DFT results

compound	space group	system	functional	remark	result
rhombohedral CoIr	R-3m, no. 166	-1.2% strain applied along the [0001] axis	DFT (PBEsol)	-	lattice constant a 2.638 Å; lattice constant c 12.31 Å; density 16.86 g/cm³; mean distance to the nearest neighbour 2.555 Å; shortest distance from Ir to its first shell of neighbours 2.555 Å; longest distance from Ir to its first shell of neighbours 2.638 Å
MgNb3	Pm-3n	-	DFT (PBEsol)	-	lattice constant a 5.226 Å; density 7.051 g/cm³; mean distance to the nearest neighbour 2.690 Å; shortest distance from Nb to another atom 2.613 Å
TaNbS2Se2	-	sheet, +1.6% biaxial strain in its plane	DFT-LDA	-	calculated band gap 0.00 eV
ScSr2TaO6	Pmm2	-	DFT (PBE)	doubtful	mean electron mass 0.56 electron masses